DFT results

We ran rev-vdW-DF2//r2SCAN+rVV10 on the etch step (*N)2(*NH)SiCl + HF(g) + H2O(g) → (*N)2SiClF + *NH2 + H2O(g) (HF breaking the Si-N back bond (to *NH), with H2O as the proton's relay) on β-Si3N4(0001) surface with 6.0 Cl atoms and 6.0 NH groups per nm² (1.50 nm² cell) (remark: not checked against measurements) and found that its energy of co-adsorption of both molecules prior to reaction (exothermic negative) is -0.67 eV. When the etch step (*O)3SiH + HF(g) + H2O(g) → (*O)2SiHF + *OH + H2O(g) (HF breaking the Si-O back bond, with H2O as the proton's relay) on α-cristobalite SiO2(101) with 4.9 Si-H per nm² (1.63 nm² cell) is calculated with HSE06-D3(BJ)//r2SCAN+rVV10 with a ωB97M-V cluster correction (remark: not checked against measurements), the energy of co-adsorption of both molecules prior to reaction (exothermic negative) is -0.74 eV, the energy of reaction for infinitely separated reactants and products is 0.09 eV and the ΔE_rxn from isolated reactants to adsorbed products (before desorption) is -0.38 eV.